According to HSE06, Ca on Zr's site next to Si on Zr's site in monoclinic ZrO2 [P21/c] (charge -1, spin 1/2, about C1 symmetry, nucleus: Zr with 7 O at 2.07 to 2.28 Å, 2.18 Å from the atom with the most spin) (remark: this charge is never the stable one; the isotropic part lacks core polarization) has an anisotropic component (A∥ − A_iso)/2 of the ⁹¹Zr hyperfine tensor of -1.91 MHz.